Crystal & Case & Theory & Remark & Isotropic ²⁷Al hyperfine coupling a [MHz] & Axial ²⁷Al hyperfine coupling b (A∥ = a + 2b) [MHz] \\
\hline
alpha-alumina & Si–vacancy defect pair (Si_Al–V_Al), charge +1, spin 3/2, about C3 symmetry, nucleus: Al with 6 O at 1.82 to 2.00 Å, 1.93 Å from the atom with the most spin, mean of 3 alike & DD-PBE0 on HSE06 geometries & the ground state is unsure; the isotropic part lacks core polarization & -8.45 & 0.48 \\
AlN (aluminum nitride) & O–vacancy defect pair (O_N–V_Al), charge +1, spin 3/2, about Cs symmetry, nucleus: Al with 4 N at 1.87 to 1.88 Å, 1.88 Å from the atom with the most spin, mean of 2 alike, the higher in isotropic coupling's size of 2 such & DD-PBE0 on HSE06 geometries & a state with opposed spins is lower; the ground state is unsure; the isotropic part lacks core polarization & -9.61 & 0.41 \\